| formula | system | functional | remark | result |
|---|---|---|---|---|
| initially clean m-HfO2(-111) with substitutional S_O at an areal density of 3.1 nm⁻² | reaction O(surface) + 1/2 S2(g) → S(surface) + 1/2 O2(g), 1.31 nm² surface cell | rev-vdW-DF2//r2SCAN+rVV10 | not checked against measurements | mean differential reaction energy over the range from zero to this coverage 1.60 eV |
| O-site N in amorphous Ga-Zn mixed oxide ([Ga]:[Zn] = 1:2) | EF = EC, relative to ½N2 and ½O2, O site with Zn neighbors at 1.96, 1.97, 1.99 and 2.00 Å in the pristine host | DD-PBE0 | a learned potential made the glass; not checked against measurements, and a related check on crystals missed; one site in one model | charged-state formation energy (q = +1) 7.35 eV; charged-state formation energy (q = -1) 3.31 eV |